Calculated properties

When a 2D form of ScSe2 (space group #2) (1 monolayer) is calculated with HSE06+D3, the electron affinity is 4.1 eV.
We ran PBEsol on the (100) surface plane of stishovite (silica) (space group #136) (8.4 Å thick layer) and found that its electron affinity is 4.0 eV. In the lab, SiO2 (amorphous) shows an electron affinity of 0.9 eV (298 K).
When the (010) surface plane of In2SnMoO8 (space group #65) (10.4 Å thick layer) is calculated with r2SCAN, the electron affinity is 5.9 eV.
We ran r2SCAN on the (11-20) surface of Li2BaCaP2 (space group P-3m1) (11.0 Å film) and found that its electron affinity is 2.0 eV.
We ran r2SCAN on the (100) surface of Ba2YTaO6 (space group I4/m) (11.8 Å film) and found that its electron affinity is 1.9 eV.
We ran PBEsol on a neutral bromine vacancy in a sheet of LuH2Br (32-atom simulation cell) and found that its electron affinity is 3.5 eV.
We ran HSE06 on the (11-20) surface plane of CaSb (space group #160) (4.8 Å thick layer) and found that its electron affinity is 3.1 eV.
We ran r²SCAN+rVV10 on the (001) surface plane of Rb2Te5 (space group #12) (10.2 Å thick layer) and found that its electron affinity is 2.7 eV.